With transition-state theory on rev-vdW-DF2//r2SCAN+rVV10, we obtain for the reaction H* + H* → H2(g) (recombinative desorption) at the two atoms of one dimer (Ge-H and Ge-H) on otherwise clean Si(001)-2×1, with its top two layers of Ge (2.36 nm² cell) (remark: r2SCAN+rVV10 missed its lab check on barriers; a higher saddle may lie on the way; other bonds change too; the surface rearranged as it relaxed) a decadic logarithm of the kinetic constant for passing over the barrier, k in s⁻¹, at 400 °C of 1.3, a decadic logarithm of the kinetic constant for passing over the barrier, k in s⁻¹, at 600 °C of 4.1, a decadic logarithm of the kinetic constant for passing over the barrier, k in s⁻¹, at 800 °C of 5.9 and a decadic logarithm of the kinetic constant for passing over the barrier, k in s⁻¹, at 1000 °C of 7.2.
Calculations on the reaction SiHCl3(g) → SiCl3* + H* (dissociative adsorption) at neighbouring atoms of two dimers in one row (bare Si and bare Si) on otherwise H-terminated Si(001)-(2×1) (2.36 nm² cell) with transition-state theory on HSE06-D3(BJ)//r2SCAN+rVV10 (remark: r2SCAN+rVV10 missed its lab check on barriers) yield a log10 k (s⁻¹) for barrier crossing from the adsorbed state, 1000 °C of 12.3.
With transition-state theory on ωB97M-V//r2SCAN+rVV10 with a CCSD(T) cluster correction, we obtain for the etch step (*O)3Si(OH) + HF(g) + MeOH(g) → (*O)3SiF + CH3OH(g) + H2O(g) (HF replacing OH, with MeOH as the proton's relay) on OH-terminated α-cristobalite SiO₂(101) (4.9 single silanols/nm²) (1.63 nm² cell) (remark: r2SCAN+rVV10 missed its lab check on barriers; the products lie above the transition state) a log10 k (k in s⁻¹) at 25 °C, starting from the adsorbed state of -5.5, a log10 k (k in s⁻¹) at 250 °C, starting from the adsorbed state of 1.8 and a log10 k (k in s⁻¹) at 600 °C, starting from the adsorbed state of 5.7.